formula; system; functional; remark; change in the ferromagnetic slab's spin moment on coating [μB per molecule]
adsorbate-free Co(0001) surface; ordered monolayer of the phosphonic acid C12H27O3P (R-PO(OH)2 → RPO3H* + ½ H2, R = dodecyl), molecules packed at 4.76 per nm², 1 to a cell; optB88-vdW on rev-vdW-DF2 geometries; "not checked against measurements; uncertain by about 0.2 μB"; 0.0